Simulation summary

SevenNet-l3i5 (machine-learned potential) gives ZrGeO4 (I41/a, tetragonal) (+4.5% shear strain between [100] and [001]) an energy relative to the unstrained cell of 4.428 meV/atom and a shear stress of 2.892 GPa.